Relaxed structures from a DFT study of these cases:
- interstitial O in Al5Mo (R-3c)
- interstitial O next to a vacancy of Al in Al5Mo (R-3c)
- interstitial O next to a vacancy of Mo in Al5Mo (R-3c)

They can include metastable forms and reference structures, such as a clean host or a free molecule. Learned potentials proposed many of the starting structures, and made any amorphous part.

A periodic cell (Al159Mo32O), relaxed in r2SCAN:
192
Lattice="-9.8072 5.6622 8.7385 9.8072 5.6622 8.7385 0 11.3244 -8.7385" pbc="T T T"
Mo -0.003 11.323 -8.729
Al 1.568 11.269 -6.506
Al -0.777 12.726 -6.527
Al -0.011 8.531 -4.425
Al -2.451 12.665 -4.391
Al 2.409 12.706 -4.422
Mo -4.903 14.147 -4.363
Al -0.168 11.306 -4.099
Al 0.834 4.277 -2.183
Al 0.742 7.04 -2.178
Al -1.605 8.661 -2.202
Al 0.947 9.728 -2.183
Al -3.968 9.924 -2.205
O 0.051 11.324 -2.185
Al 3.241 11.324 -2.185
Al -3.968 12.725 -2.164
Al 0.947 12.921 -2.186
Al -1.605 13.988 -2.168
Al -6.486 14.092 -2.176
Al 3.339 14.134 -2.179
Al -4.124 15.55 -2.175
Al -0.168 11.343 -0.27
Al -0.006 2.823 -0.056
Al -2.447 7.107 -0.083
Al 2.445 7.084 -0.066
Al -4.894 11.339 -0.063
Al 4.906 11.329 -0.06
Al -7.356 15.57 -0.058
Al -2.453 15.564 -0.065
Al 2.441 15.573 -0.068
Al 7.357 15.568 -0.073
Mo 2.447 4.241 0.003
Mo -4.903 8.502 -0.006
Mo -0.006 8.471 0.01
Mo 4.902 8.494 0
Al -2.451 9.983 0.021
Mo 2.483 12.769 0.012
Al -0.013 5.655 0.064
Al 2.409 9.942 0.052
Mo -2.511 12.805 0.102
Al -0.011 14.118 0.056
Al -4.909 14.159 0.066
Al 4.906 14.159 0.062
Al 1.568 11.38 2.137
Al -3.279 2.858 2.208
Al 1.605 2.869 2.191
Al -0.85 4.203 2.185
Al 4.054 4.199 2.188
Al -3.218 5.662 2.185
Al 1.676 5.662 2.185
Al -5.736 7.124 2.185
Al -0.85 7.122 2.184
Al 4.054 7.125 2.181
Al -3.279 8.467 2.161
Al 1.605 8.456 2.178
Al 6.508 8.452 2.188
Al -5.672 9.912 2.184
Al -0.777 9.923 2.157
Al 4.12 9.916 2.171
Al -8.199 11.367 2.186
Al -3.305 11.369 2.205
Al 6.512 11.36 2.184
Al -5.739 12.704 2.186
Al -0.849 12.699 2.18
Al 4.055 12.696 2.185
Al 8.961 12.709 2.193
Al -8.13 14.146 2.189
Al 6.575 14.135 2.163
Al -3.233 14.176 2.207
Al 1.678 14.165 2.18
Al -5.753 15.615 2.184
Al -0.846 15.602 2.177
Al 4.068 15.607 2.183
Al 8.959 15.612 2.189
Al 1.609 16.944 2.183
Al 6.502 16.942 2.164
Al -3.295 16.951 2.185
Al -5.687 18.395 2.199
Al 4.135 18.399 2.185
Al -4.896 5.653 4.309
Al -0.013 5.67 4.305
Al 4.899 5.665 4.303
Al -7.356 9.906 4.309
Al -2.451 9.906 4.303
Al 2.445 9.925 4.29
Al 7.355 9.914 4.309
Al -4.901 14.152 4.307
Al -0.001 14.159 4.301
Al 4.898 14.152 4.303
Mo 7.296 15.506 4.267
Al -2.451 18.404 4.306
Al 2.46 18.398 4.309
Mo 4.902 2.831 4.369
Mo -0.006 2.853 4.359
Al 2.445 4.24 4.436
Mo -2.458 7.083 4.366
Mo 2.447 7.084 4.366
Mo 7.356 7.076 4.37
Al -4.902 8.491 4.43
Al -0.006 8.501 4.426
Al 4.898 8.499 4.428
Mo -4.909 11.318 4.379
Mo -0.003 11.326 4.359
Mo 4.897 11.314 4.363
Mo 9.804 11.322 4.367
Al -7.366 12.738 4.438
Al -2.451 12.743 4.442
Al 2.452 12.741 4.427
Al 7.354 12.748 4.434
Mo -7.324 15.542 4.357
Mo -2.447 15.579 4.376
Mo 2.443 15.575 4.366
Al -4.901 16.982 4.429
Al 0.003 16.989 4.43
Al 4.914 16.972 4.433
Al -2.447 4.217 4.452
Al 0.742 4.285 6.547
Al 5.682 4.259 6.546
Al 3.29 5.713 6.549
Al 3.218 8.501 6.55
Al 0.844 9.956 6.548
Al 0.775 12.745 6.549
Al 5.683 12.761 6.544
Al -6.468 14.177 6.548
Al 3.321 14.22 6.545
Al -6.508 5.697 6.556
Al -1.624 5.688 6.553
Al 8.202 5.709 6.554
Al -8.963 7.031 6.56
Al -4.065 7.027 6.554
Al 0.834 7.047 6.552
Al 5.746 7.042 6.551
Al -6.589 8.485 6.558
Al -1.687 8.486 6.555
Al 8.12 8.501 6.552
Al -4.062 9.945 6.557
Al 5.743 9.96 6.554
Al -6.518 11.274 6.559
Al -1.606 11.277 6.554
Al 3.299 11.29 6.552
Al 8.184 11.298 6.555
Al -4.125 12.728 6.562
Al -1.602 14.2 6.557
Al -4.054 15.528 6.555
Al 0.853 15.53 6.555
Al -1.676 16.987 6.554
Al 3.247 16.987 6.554
Al -4.054 18.445 6.553
Al 0.853 18.443 6.552
Al -1.602 19.773 6.551
Al 0.775 21.229 6.559
Mo -4.911 5.673 8.745
Mo -0.003 5.664 8.741
Mo 4.898 5.668 8.729
Al -4.909 8.488 8.68
Al -0.002 8.496 8.678
Al 4.905 8.495 8.678
Mo -2.451 9.911 8.738
Mo 2.451 9.912 8.737
Mo 7.349 9.903 8.742
Al -2.449 12.741 8.681
Al 2.459 12.75 8.671
Mo 0.002 14.151 8.737
Al 0.003 16.984 8.677
Mo -2.447 18.394 8.732
Mo 2.443 18.399 8.742
Al -7.362 7.062 8.818
Al -2.453 7.073 8.799
Al 2.451 7.08 8.799
Al 7.356 7.081 8.805
Al -4.908 11.321 8.804
Al 0.006 11.327 8.8
Al 4.911 11.333 8.799
Al -2.451 15.57 8.802
Al 2.46 15.576 8.799
Al -0.001 19.814 8.807
Al -0.766 7.077 10.924
Al -3.299 8.534 10.92
Al 1.612 8.537 10.924
Al -0.842 9.866 10.922
Al 4.071 9.862 10.923
Al -3.221 11.324 10.923
Al 1.692 11.324 10.923
Al -0.842 12.783 10.924
Al 1.612 14.112 10.922
Al -0.766 15.572 10.922
Al 0.006 11.322 13.046
Mo 0.002 8.497 13.109
Mo 2.451 12.736 13.109
Al -2.449 9.908 13.165
Al 2.459 9.899 13.175
Al -0.002 14.153 13.169

A periodic cell (Al160Mo31O), relaxed in r2SCAN:
192
Lattice="-9.8072 5.6622 8.7385 9.8072 5.6622 8.7385 0 11.3244 -8.7385" pbc="T T T"
Al -0.786 9.958 -6.528
Al 1.61 11.245 -6.502
Al -0.047 8.461 -4.438
Al -2.461 12.744 -4.429
Al 2.447 12.797 -4.438
Al -0.05 11.361 -4.305
Al 0.662 9.847 -2.265
Al 3.293 11.49 -2.265
Al 0.849 4.305 -2.189
Al -1.61 5.627 -2.185
Al 0.765 7.11 -2.209
Al -1.697 8.513 -2.162
Al -1.752 11.321 -2.174
Al -4.082 12.799 -2.174
Al 0.872 12.769 -2.209
Al 5.776 12.843 -2.174
Al -6.52 14.125 -2.172
Al -1.6 14.099 -2.189
Al 3.317 14.2 -2.162
Al 0.775 15.567 -2.185
O 2.452 9.909 -1.993
Al 0.001 2.842 -0.075
Al 2.455 7.088 -0.068
Al 2.452 9.909 -0.057
Al -4.917 11.345 -0.052
Al 0.007 11.316 -0.068
Al 4.893 11.322 -0.068
Al -2.443 15.565 -0.075
Al 7.38 15.572 -0.052
Mo 0 0.007 -0.001
Mo 2.451 4.252 -0.004
Al -2.466 7.067 -0.046
Mo -0.039 8.486 0.008
Mo -2.447 12.738 -0.004
Mo 7.351 12.737 -0.004
Mo 2.465 12.778 0.008
Al -7.355 15.571 0.005
Al 2.45 15.589 -0.046
Mo -4.897 16.983 -0.001
Al 0.002 5.679 0.056
Al -2.468 9.915 0.077
Al 0.013 14.145 0.056
Al -4.908 14.172 0.071
Al 4.917 14.166 0.077
Al -0.763 1.434 2.173
Al -3.292 2.877 2.183
Al 1.587 2.908 2.17
Al -0.847 4.225 2.18
Al 4.051 4.188 2.189
Al -3.226 5.663 2.19
Al 1.681 5.686 2.173
Al -5.747 7.124 2.187
Al -0.845 7.124 2.188
Al 4.059 7.116 2.181
Al 6.512 8.446 2.188
Al -3.298 8.454 2.188
Al 1.615 8.471 2.159
Al -5.677 9.923 2.184
Al -0.771 9.914 2.181
Al 4.115 9.903 2.159
Al -3.302 11.384 2.189
Al 1.625 11.352 2.159
Al 6.495 11.353 2.173
Al -5.779 12.742 2.211
Al -0.82 12.688 2.173
Al 4.067 12.697 2.181
Al -8.092 14.174 2.237
Al -3.179 14.158 2.17
Al 1.689 14.156 2.188
Al 6.606 14.154 2.189
Al -5.777 15.632 2.237
Al -0.821 15.608 2.18
Al 4.067 15.616 2.188
Al -3.28 16.93 2.173
Al 1.614 16.949 2.19
Al 6.528 16.942 2.184
Al -5.693 18.351 2.211
Al -0.766 18.399 2.183
Al -4.908 5.662 4.316
Al 0.001 5.667 4.306
Al 4.905 5.666 4.305
Al -7.354 9.899 4.31
Al -2.449 9.906 4.305
Al 2.452 9.909 4.297
Al 7.35 9.907 4.306
Al -4.852 14.131 4.3
Al 0.004 14.152 4.306
Al 4.9 14.155 4.305
Al -2.444 18.408 4.31
Al 2.454 18.406 4.316
Mo -4.903 2.832 4.367
Mo -0.006 2.857 4.364
Mo 4.911 2.856 4.375
Al -2.452 4.248 4.432
Al 2.447 4.267 4.421
Mo -2.454 7.077 4.371
Mo 2.451 7.083 4.369
Mo 7.357 7.076 4.371
Al -4.908 8.49 4.43
Al 0.005 8.496 4.42
Al 4.899 8.497 4.42
Mo -4.886 11.306 4.375
Mo 0.005 11.322 4.369
Mo 4.899 11.321 4.369
Mo 9.788 11.306 4.364
Al -7.362 12.678 4.433
Al -2.432 12.734 4.421
Al 2.451 12.734 4.42
Al 7.34 12.726 4.421
Mo -2.427 15.564 4.364
Mo 2.452 15.574 4.371
Mo 7.33 15.565 4.375
Al -4.847 17.012 4.433
Al 0.001 16.986 4.432
Al 4.903 16.992 4.43
Al -1.607 5.7 6.55
Al 8.126 8.498 6.55
Al -6.407 14.052 6.474
Al -4.088 15.509 6.529
Al 0.836 15.528 6.55
Al -1.701 16.985 6.549
Al -4.137 4.246 6.555
Al 5.7 4.278 6.557
Al -6.52 5.693 6.566
Al 3.298 5.722 6.554
Al -8.964 7.035 6.555
Al -4.062 7.026 6.555
Al 0.842 7.037 6.551
Al 5.751 7.047 6.553
Al -6.591 8.468 6.565
Al -1.677 8.483 6.553
Al 3.222 8.499 6.551
Al -4.049 9.911 6.557
Al 0.846 9.947 6.551
Al 5.744 9.951 6.551
Al -6.476 11.225 6.565
Al -1.597 11.27 6.554
Al 3.287 11.28 6.551
Al -4.072 12.676 6.576
Al 0.769 12.739 6.551
Al 5.655 12.735 6.554
Al -1.616 14.194 6.554
Al 3.281 14.197 6.553
Al 5.704 15.537 6.557
Al 3.213 16.992 6.555
Al 0.842 18.446 6.555
Al -1.586 19.785 6.565
Al 0.782 21.233 6.566
Mo 0.003 5.664 8.736
Mo 4.909 5.671 8.741
Al -4.915 8.471 8.687
Al 0.002 8.493 8.679
Al 4.903 8.495 8.679
Mo -2.447 9.899 8.741
Mo 2.452 9.909 8.738
Mo 7.352 9.911 8.736
Al -2.435 12.733 8.692
Al 2.451 12.739 8.679
Mo -4.877 14.126 8.747
Mo 0 14.152 8.736
Mo 4.893 14.156 8.741
Al -0.01 16.982 8.664
Mo 2.445 18.399 8.738
Al -7.367 7.066 8.809
Al -2.45 7.074 8.795
Al 2.453 7.084 8.8
Al 7.357 7.081 8.795
Al -4.901 11.308 8.815
Al 0.005 11.32 8.8
Al 4.897 11.322 8.8
Al -2.468 15.565 8.794
Al 2.448 15.571 8.795
Al 0.016 19.814 8.809
Al 4.139 7.078 10.925
Al -3.303 8.524 10.923
Al 1.611 8.537 10.925
Al -0.844 9.863 10.925
Al 4.06 9.867 10.925
Al -3.221 11.319 10.926
Al 1.684 11.323 10.925
Al -0.839 12.777 10.929
Al 1.607 14.113 10.922
Al -0.784 15.556 10.918
Al 1.591 17.024 10.911
Al -0.86 18.323 10.909
Mo 0 8.492 13.105
Al 0.002 11.32 13.055
Mo 2.451 12.74 13.105
Al -2.447 9.907 13.168
Al 2.452 9.909 13.172
Al -0.001 14.155 13.171
Al -1.602 11.371 15.294
